r2SCAN+rVV10 run on NH₂/NH-terminated β-Si₃N₄(0001) with 6.0 NH₂ nm⁻² and 6.0 NH nm⁻², N atom (in Cl5H5HfN3Si2; bonded to 2 H and Hf; accepting an H bond from N) of the adsorbed product of the step Hf-N-H* + Si2Cl6 → Hf-N-Si(SiCl3)Cl2* + HCl (earlier: HfCl4 binds at N-H and loses Cl as HCl, then NH3 replaces the grafted group's Cl with NH2, releasing HCl (three times); SiCl3 = trichlorosilyl), surface concentration Γ = 0.67 nm⁻² (remark: the product may have lower forms) finished: length of the N–H bond = 1.02 Å, length of the N–Hf bond = 2.12 Å, H-to-acceptor distance in the hydrogen bond received from nitrogen = 2.16 Å, perpendicular height above the outermost heavy atom of the adsorbate-free substrate = 1.2 Å
r2SCAN+rVV10 run on aminated monoclinic HfO₂(001) (bridging NH₂: 3.8 nm⁻², bridging OH: 3.8 nm⁻²), surface N atom (bonded to 2 H and 2 Hf, and to Hf of the adsorbate; level with the adsorbate-free surface's top heavy atom) beside intact adsorbed Hf(NMe2)4, surface concentration Γ = 0.95 nm⁻² (remark: the surface is metastable, as it has a lower form; at best metastable, as a reacted form is lower) finished: length of the N–H bond = 1.02 Å, shortest N-Hf bond distance = 2.29 Å, longest N–Hf bond length = 2.32 Å, N–Hf bond length to the adsorbate = 2.77 Å